## BaSrLa2N2O2 (space group R3m), R3m order with 30% unlike pairs
DFT-r2SCAN results
total energy minus that of the R3m configuration in which 40% of pairs are unlike: 52.64 meV per atom

## ordered Mg0.25Cd0.5Zn0.25Te (space group R3m), R3m site ordering, fraction of unlike pairs = 30%
GAM results
remark: doubtful: it includes the strain energy of another functional's geometry
total energy minus that of the R3m configuration in which 40% of pairs are unlike: 0.497 meV per atom

## FITeZr (space group R3m), R3m site ordering, fraction of unlike pairs = 55%
vdW-DF3-opt1 results
remark: doubtful: it includes the strain energy of another functional's geometry
total energy minus that of the R3m configuration in which 40% of pairs are unlike: 9.044 meV per atom

## BiNaS2 (space group R3m), R3m site ordering, fraction of unlike pairs = 55%
r²SCANh results
remark: doubtful: it includes the strain energy of another functional's geometry
total energy minus that of the R3m configuration in which 40% of pairs are unlike: 18.36 meV per atom